compound; space group; method; Hill shear modulus [GPa]; isotropic Young's modulus in the Voigt–Reuss–Hill (VRH) scheme [GPa]; single-crystal elastic constant C11 [GPa]; single-crystal elastic constant C12 [GPa]; single-crystal elastic constant C44 [GPa]
O4 Pd3 Zn1; Pm-3n; SevenNet-0 (machine-learned potential); 16.07; 46.69; 217.9; 136.2; 7.59